Compound, Symmetry, Theory, Calculated E_g (direct) [eV]
AlBNP, "P3m1, no. 156", HSE, 2.165